Computed values

Q: What does harmonic transition-state theory on r²SCAN+rVV10//rev-vdW-DF2 give for the reaction Cu(acac)2* → Cu(CH3C(O)CHC(CH2)O)(acac)* + H* on Al-terminated θ-CuAl2(001) (acac: acetylacetonate) (remark: the same calculation in rev-vdW-DF2 missed its lab check on barriers; a bond is so stretched that an adsorbate may be little more than its pieces; it probably has a faster way to split)?
A: The log10 of the forward rate constant in s⁻¹ (200 °C) is 2.2, the log10 of the forward rate constant in s⁻¹ (300 °C) is 4.1 and the log10 of the forward rate constant in s⁻¹ (400 °C) is 5.5.

Q: What does harmonic transition-state theory on rev-vdW-DF2 give for the decomposition of surface-bound CH3CH2OH to surface-bound CH3CHOH and H on Rh(111) with 6.0 coadsorbed Cl atoms per nm² (1.01 nm² cell) (remark: this method missed its lab check on clean surfaces' barriers)?
A: The log10 of the forward rate constant in s⁻¹ (200 °C) is 5.2, the log10 of the forward rate constant in s⁻¹ (300 °C) is 6.4, the log10 of the forward rate constant in s⁻¹ (400 °C) is 7.2 and the log10 of the backward rate constant in s⁻¹ (300 °C, per site at unit coverages) is 8.9.

Task: estimate the harmonic transition-state theory on r²SCAN+rVV10//rev-vdW-DF2 result for the reaction HfNCl3* → HfNCl2* + Cl* on Hf/N-terminated HfN(100) (remark: the same calculation in rev-vdW-DF2 missed its lab check on barriers; the program warned about an electronic state).
Answer: log10 of the forward rate constant in s⁻¹ (200 °C) 5.4, log10 of the forward rate constant in s⁻¹ (300 °C) 6.7, log10 of the forward rate constant in s⁻¹ (400 °C) 7.6 and log10 of the backward rate constant in s⁻¹ (300 °C, per site at unit coverages) 9.7

Task: estimate the harmonic transition-state theory on r²SCAN+rVV10//rev-vdW-DF2 result for breakdown of CHC already adsorbed on Co/Si-terminated CoSi(100) into CH* and adsorbed C (remark: the same calculation in rev-vdW-DF2 missed its lab check on barriers; the slab's lower magnetic state isn't used).
Answer: log10 of the forward rate constant in s⁻¹ (200 °C) -2.9, log10 of the forward rate constant in s⁻¹ (300 °C) -0.2 and log10 of the forward rate constant in s⁻¹ (400 °C) 1.7

Q: What does harmonic transition-state theory on rev-vdW-DF2 give for the reaction PFO* → PF* + O* on Ru(0001) (remark: this method missed its lab check on barriers)?
A: The log10 of the forward rate constant in s⁻¹ (200 °C) is 3.0, the log10 of the forward rate constant in s⁻¹ (300 °C) is 4.7, the log10 of the forward rate constant in s⁻¹ (400 °C) is 6.0 and the log10 of the backward rate constant in s⁻¹ (300 °C, per site at unit coverages) is -1.2.

Task: estimate the harmonic transition-state theory on RPBE//rev-vdW-DF2 result for SiH3OH(ads) → SiH3(ads) + OH(ads) on Mo(321) (remark: it probably has a faster way to split).
Answer: log10 of the forward rate constant in s⁻¹ (200 °C) 7.5, log10 of the forward rate constant in s⁻¹ (300 °C) 8.4, log10 of the forward rate constant in s⁻¹ (400 °C) 9.1, log10 of the backward rate constant in s⁻¹ (300 °C, per site at unit coverages) -2.6 and log10 of the reaction probability per collision from the gas (300 °C) 0.0

Task: estimate the harmonic transition-state theory on rev-vdW-DF2 result for the dissociation step SiO(a) → O(a) + Si(a) on a C54-type TiSi2(111) slab terminated by Si (remark: this method missed its lab check on barriers).
Answer: log10 of the forward rate constant in s⁻¹ (200 °C) 9.7, log10 of the forward rate constant in s⁻¹ (300 °C) 10.3, log10 of the forward rate constant in s⁻¹ (400 °C) 10.7 and log10 of the reaction probability per collision from the gas (300 °C) 0.0

Q: What does harmonic transition-state theory on rev-vdW-DF2 give for Mo(C6H6)(NH3)* decomposition to Mo(C6H6)(NH2)* + H* over Mo/N-terminated β-Mo2N(001) (remark: this method missed its lab check on barriers; close to its periodic image, so may depend on the cell's size)?
A: The log10 of the forward rate constant in s⁻¹ (200 °C) is 4.4, the log10 of the forward rate constant in s⁻¹ (300 °C) is 5.7 and the log10 of the forward rate constant in s⁻¹ (400 °C) is 6.7.

Q: What does harmonic transition-state theory on r²SCAN+rVV10//rev-vdW-DF2 give for the reaction Ir(MeCp)(cod)* → Ir(cyclo[C(CH2)CHCHCHCH])(cod)* + H* on Ir(111) precovered with 1.2 (MeCp) per nm² (1.61 nm² cell, cod: 1,5-cyclooctadiene) (remark: the same calculation in rev-vdW-DF2 missed its lab check on clean surfaces' barriers; may be too fast, as any rise to the separated fragments isn't counted)?
A: The log10 of the forward rate constant in s⁻¹ (200 °C) is 4.9, the log10 of the forward rate constant in s⁻¹ (300 °C) is 6.2 and the log10 of the forward rate constant in s⁻¹ (400 °C) is 7.2.

Q: What does harmonic transition-state theory on rev-vdW-DF2 give for the surface reaction HI(ads) → H(ads) + I(ads) on Al/Ir-terminated IrAl(110) (remark: this method missed its lab check on barriers; the saddle is mainly another motion than the bond's breaking)?
A: The log10 of the forward rate constant in s⁻¹ (200 °C) is 12.2, the log10 of the forward rate constant in s⁻¹ (300 °C) is 12.2, the log10 of the forward rate constant in s⁻¹ (400 °C) is 12.2, the log10 of the backward rate constant in s⁻¹ (300 °C, per site at unit coverages) is -3.5 and the log10 of the reaction probability per collision from the gas (300 °C) is 0.0.

Task: estimate the harmonic transition-state theory on optB88-vdW//rev-vdW-DF2 result for the TaN(10-11) surface reaction CH3CH2CH2* → CH3CH2CH* + H* (ε phase, N-terminated slab) (remark: the same calculation in rev-vdW-DF2 missed its lab check on barriers).
Answer: log10 of the forward rate constant in s⁻¹ (200 °C) 5.7, log10 of the forward rate constant in s⁻¹ (300 °C) 7.0, log10 of the forward rate constant in s⁻¹ (400 °C) 7.9 and log10 of the backward rate constant in s⁻¹ (300 °C, per site at unit coverages) 1.0

Q: What does harmonic transition-state theory on rev-vdW-DF2 give for SiIN(CH3)2* → N(CH3)2* + SiI* on Si-terminated tetragonal WSi2(112) (remark: this method missed its lab check on barriers)?
A: The log10 of the forward rate constant in s⁻¹ (200 °C) is 12.4, the log10 of the forward rate constant in s⁻¹ (300 °C) is 12.5, the log10 of the forward rate constant in s⁻¹ (400 °C) is 12.6 and the log10 of the backward rate constant in s⁻¹ (300 °C, per site at unit coverages) is 10.5.